At the r2SCAN+D3(BJ)-ATM level, BaSrN2Cl (P-1) shows a volume of 21.4 Å³/atom.
According to rev-vdW-DF2, rhombohedral VSn₂S₃Se₃ (R3) (biaxially strained by +2.4% in the (0001) plane) has a volume of 24.0 Å³/atom.